[DFT (r2SCAN)] tetragonal PtCrO4 (space group #109): site moments (Pt) = -0.08 μB, site moments (Cr) = 1.94 μB
[DFT (r2SCAN)] trigonal Rb3DyTa2O8 (space group #164): formation energy = -2.90 eV per atom